## InGaZnO4 quenched into the amorphous state at 270 K ps⁻¹, Ga atom (bonded to 4 O; 3.63 Å from the defect) at interstitial H (charge +1; as a hydroxyl; nearest metals Zn at 2.4 Å, Zn at 2.5 Å, Ga at 2.6 Å, In at 2.8 Å and Zn at 2.8 Å)
r²SCAN results
remark: not checked against measurements; a learned potential made the glass; includes a lasting rearrangement of the glass; without the cell's charged background, about 0.2 eV higher per unit of positive charge; with the core hole its sign may differ
Ga 1s binding energy shift without final-state effects, relative to the Ga average in the defect-free film: 0.00 eV
Ga 1s binding energy shift in the initial-state approximation, relative to the same atom without the defect: 0.12 eV